Simulation summary

Compound & Symmetry & System & Functional & Remark & Result \\
\hline
Mo (molybdenum) & - & Hf_Mo defect & r2SCAN & the same calculation in PBEsol missed its lab check & isotropic principal value of the elastic dipole (positive if it expands the crystal) 7.0 eV \\
F_O in a-In2O3 & - & averaged across sites, EF at the CBM, relative to half the F2 and half the O2 energies & HISS & a learned potential made the glass; not checked against measurements; some sites trap no further electrons & formation energy (charge +1) -1.21 eV \\
gas-phase dissociative electron attachment e⁻ + ScCl2(OEt) → ScCl2⁻ + OEt & - & - & PBE0-D3(BJ)//ωB97X-D3(BJ) & not checked against measurements; a structure keeps a stray imaginary mode & thermochemical threshold energy at 0 K 3.46 eV \\
interstitial O in amorphous Ga-Zn oxide (Ga:Zn = 5:1) & - & charge -2, as an oxide ion, with O bonded to Ga at 1.78 Å, Zn at 2.00 Å, Zn at 2.04 Å & r2SCAN & a learned potential made the glass & highest harmonic wavenumber of the defect's atoms, with the host held 723 cm-1; Bader charge of that O -1.31 e \\
α-cristobalite SiO2(101) with 4.9 NH2 per nm² & - & band of the rock of CH3 bonded to Si (the highest in wavenumber of 3 such; 3 modes per cell) at the reacting site after the step N-H* + SiMe3(NMe2) → N-SiMe3* + HNMe2, 1.6 nm² cell & PBEsol & not checked against measurements; one of several forms of this termination; the product may have lower forms & infrared intensity (per cell, field normal to the surface) 45 km/mol \\
cubic Cu (copper) & Fm-3m, #225 & interstitial helium (He_i) diffusion, highest-energy TS for 3D migration, He neighbors: 3 Cu & r2SCAN & rough, from a coarse k-mesh & relaxation volume 11.5 Å³ \\
ion-pair production of H⁻ and the loosely bound complex [CF3CO2]⁺ from CF3COOH by electron impact in the gas phase & - & parent molecule: trifluoroacetic acid & B2GP-PLYP-D3(BJ)//ωB97X-D3(BJ) & not checked against measurements & thermochemical threshold energy at 0 K 11.64 eV \\
vacancy-compensated antipolar Pbca-HfO2 (12.5 cation% Y, 6.25 cation% Ge, 3.12% of O sites vacant) & - & fully relaxed, single Hf26Y4Ge2O62 SQS & r2SCAN & not checked against measurements & shortest edge of the pseudocubic cell 5.067 Å; middle edge of the pseudocubic cell 5.099 Å; longest edge of the pseudocubic cell 5.228 Å \\
TiF4* ⟶ TiF3* + F* at the Al-terminated (110) facet of γ-phase TiAl & - & - & RPBE//rev-vdW-DF2 & this method puts whole depositions too far uphill; may include the slab's own magnetism & reaction energy (each species adsorbed separately) 0.80 eV \\
gas-phase ion-pair formation e⁻ + MoMe3 → MoMe2⁺ + CH3⁻ + e⁻ & - & - & PBE0-D3(BJ)//ωB97X-D3(BJ) & not checked against measurements & thermochemical threshold energy at 0 K 9.93 eV \\
Co (0001), bare & - & reaction Ru(tmm)(CO)3 → C7H5O3Ru* + H* (by C-H scission; Ru(tmm)(CO)3 = tricarbonyl(trimethylenemethane)ruthenium) at a full inhibitor layer of acetylacetone (enol) (bound by Hacac → C5H7O2* + ½ H2; 2.7 per nm²), slab cell with a surface area of 1.47 nm² & optB88-vdW//r2SCAN+rVV10 & not checked against measurements; the inhibitors move aside, over an unknown barrier & reaction energy (from the separated reactants to the adsorbed products) 0.67 eV \\
Si vacancy with added 4 H near the interface of SiO2 on the polar faces of 4H-SiC & - & interface 1 (SiO2 on the silicon face, (0001), of 4H-SiC), 3.2 Å into the 4H-SiC & r2SCAN & one site in one model; this method missed its lab check & C-H bond length (charge state 0) 1.091 Å; harmonic C-H stretch wavenumber (charge state 0) 3110 cm-1; anharmonic C-H stretch wavenumber (charge state 0) 2998 cm-1; harmonic C-D stretch wavenumber (charge state 0) 2283 cm-1; anharmonic C-D stretch wavenumber (charge state 0) 2223 cm-1 \\
amorphous oxide with a metal composition of In:Ga:Zn = 1:4:1 & - & Ga atom (bonded to 4 O at 1.82 to 1.93 Å), pristine structure from quench run 1 & r2SCAN with semicore states & such values missed their lab check; a learned potential made the glass & quadrupole coupling C_Q of ⁷¹Ga 11.2 MHz \\
amorphous oxide with a metal composition of In:Ga:Zn = 5:1:3 & - & Ga atom (neighbours O at 1.80, 1.86 and 1.87 Å; H at 1.70 Å; nearest metal In at 2.95 Å; 1.7 Å from the defect) at an O vacancy holding one H (charge +1; as H on metal; the missing O was bonded to 2 In, 1 Ga and 1 Zn; nearest metals Ga at 2.0 Å, In at 2.3 Å, In at 2.5 Å, Zn at 2.5 Å and In at 3.4 Å) & LAK on r2SCAN geometries & such values missed their lab check; a learned potential made the glass & quadrupole coupling C_Q of ⁷¹Ga -18.4 MHz; field-gradient asymmetry η 0.66 \\
Al-terminated RuAl(100) surface with one Al atom at 2.8 Å depth replaced by In & - & - & r2SCAN+rVV10 on rescaled rev-vdW-DF2 geometries & the same calculation in rev-vdW-DF2 missed its lab check on pure metals & substitution energy (In taken from gaseous InH3 minus 3/2 H2, Al returned to solid Al) -0.05 eV; segregation energy (from the like site 5.8 Å deep, negative if this site is favored) -0.10 eV \\
a-Zr2Al2O7 & - & reaction Zr-O + H2O → Zr-OH + H-O of one molecule with one Zr-O bond, at one typical 2.38 Å bond of the attacked ZrO7 unit, leaving-group O attached to 1 Al and 3 Zr, its other bonds at 87°, 90° and 129° to this one & r2SCAN+rVV10 & a learned potential made the glass & computed gap of the cell at Γ (before the molecule comes) 3.92 eV \\